We ran hybrid DFT (HSE06) on orthorhombic CuBiS2 (Pnma, orthorhombic) and found that its calculated least direct gap is 1.49 eV. Measurements on CuBiS2 (Pnma) find a band gap of 1.65 eV.